Task: estimate the GGA-PBEsol result for TaNbV2Ni12 (No. 42).
Answer: volume 11 Å³/atom